With r²SCAN+U, we obtain for AgNiFeF6 in P4_2nm a crystallographic density Dx of 4.81 g/cm³ and an energy above the lowest-energy combination of other phases of 53 meV per atom.

With r2SCAN, we obtain for W4IrBC3 in P6_3mc a crystallographic density Dx of 16.25 g/cm³, an energy above the lowest-energy combination of other phases of 65 meV per atom, a cohesive energy (E_coh) of 7.74 eV/atom and a density of states at the Fermi level of 0.20 per eV per atom.

Calculations on AgCrF4 in Fdd2 with r²SCAN+U yield a crystallographic density Dx of 5.09 g/cm³.

With r2SCAN, we obtain for SrZnBiF in P4/nmm a crystallographic density Dx of 6.94 g/cm³, an energy above the lowest-energy combination of other phases of 13 meV per atom and a cohesive energy (E_coh) of 3.47 eV/atom.

With PBE, we obtain for CsTl4F5 in Ama2 a crystallographic density Dx of 6.78 g/cm³, an energy above the lowest-energy combination of other phases of 15 meV per atom and a cohesive energy (E_coh) of 3.35 eV/atom.

Experiment gives B6O (R-3m) a density of 2.65 g/cm³ (B4C type, powder, calculated from cell for B12O2, X-ray density). Calculations on alpha-B6O with r2SCAN yield a crystallographic density Dx of 2.62 g/cm³, an energy above the lowest-energy combination of other phases of -40 meV per atom and a cohesive energy (E_coh) of 6.43 eV/atom.

Calculations on Mg7Zr3As4Se6 in R-3m with r²SCAN+rVV10 yield a crystallographic density Dx of 4.94 g/cm³, an energy above the lowest-energy combination of other phases of 21 meV per atom, a cohesive energy (E_coh) of 4.29 eV/atom and a density of states at the Fermi level of 0.13 per eV per atom.

With r2SCAN, we obtain for BaLa4ON4 in Imm2 a crystallographic density Dx of 6.58 g/cm³, an energy above the lowest-energy combination of other phases of 17 meV per atom and a cohesive energy (E_coh) of 5.73 eV/atom.

Calculations on CsAgFeF6 in C2/c with r²SCAN+U yield a crystallographic density Dx of 4.42 g/cm³ and an energy above the lowest-energy combination of other phases of 2 meV per atom.

With r2SCAN, we obtain for GaNbO4 in I4_1md a crystallographic density Dx of 5.77 g/cm³, an energy above the lowest-energy combination of other phases of 52 meV per atom and a cohesive energy (E_coh) of 5.95 eV/atom.

Calculations on Hf4NiAl2 in Cmmm with r2SCAN yield a crystallographic density Dx of 10.87 g/cm³, an energy above the lowest-energy combination of other phases of 91 meV per atom, a cohesive energy (E_coh) of 5.69 eV/atom and a density of states at the Fermi level of 0.94 per eV per atom.

Calculations on Si(SeO3)2 in P2_1/c with PBE yield a crystallographic density Dx of 4.06 g/cm³, an energy above the lowest-energy combination of other phases of 86 meV per atom and a cohesive energy (E_coh) of 4.47 eV/atom.

With r²SCAN+rVV10, we obtain for K5AuSb2 in R-3m a crystallographic density Dx of 3.69 g/cm³, an energy above the lowest-energy combination of other phases of -18 meV per atom and a cohesive energy (E_coh) of 2.34 eV/atom.

Calculations on Cs12Ag6F19 in P1 with r2SCAN yield a crystallographic density Dx of 5.05 g/cm³, an energy above the lowest-energy combination of other phases of 24 meV per atom and a cohesive energy (E_coh) of 3.43 eV/atom.

With r2SCAN, we obtain for K3NiSiO5 in C2/m a crystallographic density Dx of 2.65 g/cm³, an energy above the lowest-energy combination of other phases of 39 meV per atom and a cohesive energy (E_coh) of 4.63 eV/atom.

Calculations on LaNiPdP2 in I-4m2 (no spin) with r2SCAN yield a crystallographic density Dx of 7.35 g/cm³, a cohesive energy (E_coh) of 4.91 eV/atom and a density of states at the Fermi level of 0.35 per eV per atom.

Calculations on HgGaCl4 in P-1 with rev-vdW-DF2 yield a crystallographic density Dx of 4.25 g/cm³ and an energy above the lowest-energy combination of other phases of 8 meV per atom.

Calculations on BeFe2(TeO3)4 in Cc with r²SCAN+U yield a crystallographic density Dx of 4.70 g/cm³.

With r²SCAN+D4, we obtain for (SCl2)(SF6)(Cl2)2 in P1 a crystallographic density Dx of 2.17 g/cm³ and an energy above the lowest-energy combination of other phases of 53 meV per atom.

With r2SCAN, we obtain for AcAlGe in P-6m2 a crystallographic density Dx of 7.00 g/cm³, an energy above the lowest-energy combination of other phases of 7 meV per atom, a cohesive energy (E_coh) of 4.37 eV/atom and a density of states at the Fermi level of 0.22 per eV per atom.

Calculations on BaHfN2 in P4/nmm with r2SCAN yield a crystallographic density Dx of 7.97 g/cm³, an energy above the lowest-energy combination of other phases of -115 meV per atom and a cohesive energy (E_coh) of 6.07 eV/atom.

With r2SCAN, we obtain for Li2Mn2GaTe5 in C2 a crystallographic density Dx of 4.52 g/cm³, an energy above the lowest-energy combination of other phases of 63 meV per atom, a cohesive energy (E_coh) of 3.03 eV/atom and a density of states at the Fermi level of 0.35 per eV per atom.

Measurements on VO2 (P21/c) find a density of 4.654 g/cm³. Calculations on VO2 in C2/m with r²SCAN+U yield a crystallographic density Dx of 3.35 g/cm³ and an energy above the lowest-energy combination of other phases of 93 meV per atom.

Calculations on Ba3Ca3InBi2 in P-62m with PBE yield a crystallographic density Dx of 5.00 g/cm³, an energy above the lowest-energy combination of other phases of -17 meV per atom, a cohesive energy (E_coh) of 2.79 eV/atom and a density of states at the Fermi level of 0.87 per eV per atom.